crystal & space group & theory & average partial charge on hydrogen by Bader partitioning [e] \\
\hline
Sc$_{2}$H & Pna2$_{1}$ & r²SCAN & -1.07 \\